r2SCAN gives Au1 Ge1 Pd6 (#123) a states at the Fermi level per eV per atom of its element (Pd 4d) of 0.70, a states at the Fermi level per eV per atom of its element (Au 5d) of 0.25, a states at the Fermi level per eV per atom of its element (Ge 4s) of 0.19 and a states at the Fermi level per eV per atom of its element (Ge 4p) of 0.25.